Simulation summary

compound  symmetry  case  functional  result
BiNiSc  F-43m, cubic  with the lattice vectors of ScNiSb  WC  largest spin moment on one atom 0.000 μB
Sn2Au2V4Si5  C2/m, monoclinic  -  DFT-PBE  largest spin moment on one atom 0.050 μB
TaFeBa2O6  Fm-3m, cubic  -  optB88-vdW  largest spin moment on one atom 3.950 μB
antiperovskite RhFe3N  -  +1% biaxial strain parallel to (001), zero out-of-plane strain  DFT-PBE  largest spin moment on one atom 2.558 μB; energy relative to the unstrained cell 2.910 meV/atom; mean in-plane stress, positive in tension 4.162 GPa